DFT results

[r2SCAN+rVV10] amorphous HfO2 with 6.7 OH per nm², surface Hf atom (bonded to 6 O, and to I of the adsorbate; 3.1 Å below the adsorbate-free surface's top heavy atom) beside intact adsorbed SiI4, coverage 0.84 per nm² (remark: one small patch, and a learned potential made the glass; at best metastable, as a reacted form is lower): shortest bond length Hf-O = 2.04 Å, longest bond length Hf-O = 2.21 Å, bond length Hf-I (to the adsorbate) = 3.22 Å